| formula | symmetry | case | expt. | functional | remark | result |
|---|---|---|---|---|---|---|
| V2MoRu | Fm-3m | (110) surface, 8.5 Å film | - | LDA | - | density of states within about 0.2 eV of the Fermi level 0.876 states/eV per atom |
| L10 NiFe | P4/mmm | - | Fe0.5Ni0.5 (alloy, Fm-3m): ordered moment = 2.54 μB (single crystal, for Fe, 300 K, disordered, neutron scattering) | LDA | - | density of states within about 0.2 eV of the Fermi level 0.727 states/eV per atom; mean Fermi velocity 3.930 10⁵ m/s; spin polarisation near the Fermi level -14.14 %; largest spin moment on one atom 2.396 μB |
| MnVO4 | Cmmm | (100) surface, 12.6 Å film | - | RPBE | - | density of states within about 0.2 eV of the Fermi level 0.301 states/eV per atom; spin polarisation near the Fermi level 99.61 %; largest spin moment on one atom 3.245 μB |
| orthorhombic In | Cmce, no. 64 | (001) face, 12.6 Å thick layer | - | PBEsol | doubtful | density of states within about 0.2 eV of the Fermi level 0.371 states/eV per atom |
| Ba | Fm-3m | (111) surface, 7.1 Å film | - | MS2 | - | density of states within about 0.2 eV of the Fermi level 2.143 states/eV per atom |
| MnP-type ZrTe | Pnma | (010) surface, 7.5 Å film | - | LDA | - | density of states within about 0.2 eV of the Fermi level 0.700 states/eV per atom |
| rhombohedral AsBeGeP | R3m, no. 160 | - | - | r2SCAN+D3(BJ) | - | density of states within about 0.2 eV of the Fermi level 0.047 states/eV per atom |
| rock-salt ZrN | Fm-3m | (001) surface, 4.6 Å film | - | WC | - | density of states within about 0.2 eV of the Fermi level 0.485 states/eV per atom |
| orthorhombic CoFe | Cmmm, no. 65 | (010) face, 15.9 Å thick layer | - | PBEsol | - | density of states within about 0.2 eV of the Fermi level 0.949 states/eV per atom; spin polarisation near the Fermi level -64.16 %; largest spin moment on one atom 2.780 μB |
| In2GaNSb2 | I-4m2 | - | - | PBEsol | - | density of states within about 0.2 eV of the Fermi level 0.337 states/eV per atom |
| orthorhombic GeSiTi | F222, no. 22 | (110) face, 4.3 Å thick layer | - | PBE | - | density of states within about 0.2 eV of the Fermi level 0.535 states/eV per atom |
| TiAl3-type Pd3In | I4/mmm | - | - | PBEsol | doubtful | density of states within about 0.2 eV of the Fermi level 0.422 states/eV per atom |
| orthorhombic MoP₂Ti | Imm2, no. 44 | (010) face, 8.2 Å thick layer | - | PBEsol | - | density of states within about 0.2 eV of the Fermi level 0.676 states/eV per atom |
| trigonal B₂CTe | P3m1, no. 156 | freestanding sheet, 3-layer stack | - | rev-vdW-DF2 | doubtful: differences from other cells or methods may come from unequal k-meshes, smearings or other settings | density of states within about 0.2 eV of the Fermi level 0.261 states/eV per atom |
| monoclinic TaTe₄W | Cm, no. 8 | freestanding sheet, 1 layer thick | - | PBE+D3(BJ) | - | density of states within about 0.2 eV of the Fermi level 0.650 states/eV per atom |
| monoclinic B₃N₂P | Cm, no. 8 | - | - | PBE | - | density of states within about 0.2 eV of the Fermi level 0.206 states/eV per atom |